Simulation summary

crystal & space group & case & functional & remark & harmonic vibrational frequency [cm-1] \\
\hline
quartz (silicon(IV) oxide) & P3$_{2}$21 & C–Li complex (C$_{\mathrm{Si}}$–Li$_{\mathrm{i}}$), charge +1, C2 symmetry, local vibrational mode: the highest of 3, in a phonon gap & RPBE at r²SCAN's lattice & its lab check passed, but had no case like this & 935 \\